Calculated properties

CoSi2 (Fm-3m), cleavage through a sheet of Ga on Si sites in the (111) plane, fluorite-type structure, 2.05 Ga per nm² or 1 per 4 primitive cells of the plane, neutral cell, cut between atomic planes 1.53 Å apart, with Si outermost on both sides
functional: r²SCAN
remark: not checked against measurements
change in relaxed work of separation per Ga atom (bulk-to-surface segregation energy, negative if embrittling): -0.38 eV
relative change in relaxed cleavage energy compared with the pristine crystal: -3.7 %
relaxed W_sep (total for the two surfaces): 3.23 J m⁻²